At the r²SCAN on r²SCAN+rVV10 geometries level, an Al atom (in C2H5Al; bonded to C, and to 3 O of the surface) of the adsorbed product of the step O-H* + O-AlEt2* → (O)2AlEt* + C2H6 (earlier: AlEt3 monomer binds at O-H and loses Et as C2H6) on amorphous InGaZnO<sub>4</sub> with a surface OH density of 6.9 nm⁻² (areal coverage of 0.86 per square nanometer) (remark: one small patch, and a learned potential made the glass; the surface is metastable, as it has a lower form; the product may have lower forms) shows a Bader charge on Al in the ground state of 2.41 e, a Bader atomic charge q(Al) in the core-hole final state, hole charge counted of 2.69 e and an adsorbate's uptake of Bader electrons in response to core ionisation (overstates the charge transfer) of 0.41.

At the r²SCAN on r²SCAN+rVV10 geometries level, a surface Al atom (bonded to 3 O, and to C of the adsorbate; 0.3 Å below the adsorbate-free surface's top heavy atom) beside intact adsorbed CO on bare, unpassivated amorphous Al<sub>2</sub>O<sub>3</sub> (areal coverage of 0.90 per square nanometer) (remark: one small patch, and a learned potential made the glass) shows a Bader charge on Al in the ground state of 2.46 e and a Bader atomic charge q(Al) in the core-hole final state, hole charge counted of 2.90 e.

According to r2SCAN, the (Al<sub>Zr</sub> + Al<sub>Zr</sub>) complex in monoclinic zirconium(IV) oxide in #14 (charge -2, atom: Al with 6 O at 1.87 to 2.26 Å, part of the defect) has a ground-state Bader charge of Al of 2.52 e.

At the r²SCAN on r²SCAN+rVV10 geometries level, an Al atom (bonded to 3 C, and to N of the surface) of intact adsorbed AlEt3 on AlN(0001), with NH2 on three in four of the top Al atoms and NH3 on the rest (coverage 1.00 per nm²) (remark: the slab has an unscreened polarization field) shows a Bader charge on Al in the ground state of 2.28 e, a Bader atomic charge q(Al) in the core-hole final state, hole charge counted of 2.26 e and an adsorbate's uptake of Bader electrons in response to core ionisation (overstates the charge transfer) of 0.22.